Formula; Symmetry; Case; Method; Remark; Result
BaMg2PtAu; I4mm; -; DFT-PBEsol; -; "C33 93.18 GPa; C44 22.79 GPa; directionally averaged bare plasma frequency 4.756 eV; ħω_p,ab 4.372 eV; c-axis unscreened plasma energy 5.443 eV; directionally averaged resistivity–mean free path product 15.94 10⁻¹⁶ Ω m²"
TaPt2Ni; I-4m2; -; N12; -; "D(E) averaged from about 0.2 eV below to about 0.2 eV above E_F 0.392 states/eV per atom; Fermi velocity averaged over the Fermi surface 4.728 10⁵ m/s"
LaRuIrB2; I-4m2; -; DFT-PBEsol; -; bulk modulus B_0 134 GPa
In6GaP4As3; R3m; -; DFT-r2SCAN; -; "lattice parameter a 4.193 Å; c 72.00 Å; D_calc 5.031 g cm⁻³; mean nearest-neighbor separation 2.544 Å"
Mg3Sb2O8; R-3m; -; r2SCANh; -; V/N 11.8 A^3/atom
Sr2MgMoO6; Fm-3m; -; r2SCAN+D3(BJ); -; formation enthalpy -2.95 eV/atom
ordered Mg0.4Zn0.6Se; R3m; -; DFT-r2SCAN; without LO-TO splitting; highest optical phonon frequency at Γ 330 cm^-1
GaAl4N2P3; I-4m2; -3.6% biaxial strain in the (001) plane, other dimensions held; DFT-r2SCAN; -; "strain energy E_s 39.61 meV per atom; average in-plane stress (tensile positive) -11.96 GPa"
TiTe2; P63mc; -; HSE06+D3(BJ); without LO-TO splitting; highest optical phonon frequency at Γ 317 cm^-1
MgY2O4; Imma; -; DFT-r2SCAN; -; m_e* 0.44 mₑ
BaSrAuP; F-43m; -; DFT-HSE06; -; bulk modulus B_0 43 GPa
La2GaNiB2N2; P-4m2; -; SCAN; -; V/N 13.5 A^3/atom
Ac2NOCl; I-4m2; -; DFT-HSE06; -; calculated E_g 1.80 eV
VPd2; Immm; -1.6% uniaxial strain along [001]; DFT (LDA); -; calculated E_g 0.00 eV
ordered Hf0.5ZrTi0.5N; Amm2; -; SevenNet-0 (machine-learned potential); -; lowest Γ-point phonon frequency excluding acoustic modes (imaginary reported as negative) -38.33 cm^-1
Ba2Fe2OSe2F2; I4/mmm; -; r2SCAN+SOC; -; net magnetization 0.89 μB per atom
PdTl2F6; Fm-3m; -; DFT (LDA); -; calculated E_g 1.49 eV
CaYPt2; P4/mmm; -1.5% uniaxial strain along [001]; MS0; -; calculated E_g 0.00 eV
BaGaAlSe4; P4/nbm; -0.75% biaxial strain in the (001) plane; MACE-MPA-0 (machine-learned potential); -; V/N 29.7 A^3/atom
ordered In0.8Al0.2P0.2Sb0.8; R3m; -; HISS; doubtful; calculated E_g 0.31 eV
CsRbH2Br4; I422; -; PBEsol+D3; -; m_e* 0.35 mₑ
ordered Hf0.5Zr0.5V5; C2/m; +1.6% biaxial strain in the (001) plane; DFT-HSE06; -; calculated E_g 0.00 eV
Cu2HgSiSe2Te2; C2; -; PET-MAD-S 1.6 (machine-learned potential); -; formation enthalpy -0.24 eV/atom
SrMgCu2Zn2; P-3m1; on the lattice of SrMgAu2Zn2; HISS; -; lowest Γ-point phonon frequency excluding acoustic modes (imaginary reported as negative) 70.58 cm^-1